r2SCAN-D4//ωB97X-D3(BJ) gives the Mn(CO)₃⁺ + NH₂ + 2e⁻ channel in electron ionization of gas-phase Mn(NH₂)(CO)₃ (remark: not checked against measurements) a minimum energy thermochemically required for the reaction at 0 K of 10.73 eV.